DFT results

oxygen vacancy in amorphous Ga2O3, structure 6, 180 atoms per cell, EF = EC, μ = ½E(O2)
functional: HISS
remark: a learned potential made the glass; not checked against measurements; corrected for the glass's own relaxation
E_f at the most stable site (q = +2): 4.02 eV

aqueous cleavage of the Si-C bond of Si(OH)F2-CH2SiH3 (a cluster model of SiC or SiCO) by F⁻ with NH4⁺, with 3 extra water molecules treated explicitly, 1 mol L⁻¹ preassembled etchant, via an associative pathway
functional: r2SCAN-D4/SMD//B3LYP-D4
remark: this method missed its lab check
ΔG of the reactant complex vs. separated reactants (25 °C): 8.1 kJ mol⁻¹
ΔG_TS1 relative to the sum of the isolated reactants (Si–F bond making, T = 25 °C): 18.3 kJ mol⁻¹
free energy of the adduct intermediate relative to the isolated reactants at 25 °C: 4.8 kJ mol⁻¹
free-energy barrier height of TS2 vs. free reactants (Si–O made, Si–C broken, H transferred), 25 °C: 121.8 kJ mol⁻¹
ΔG(separated reactants → product complex) at 25 °C: -94.5 kJ mol⁻¹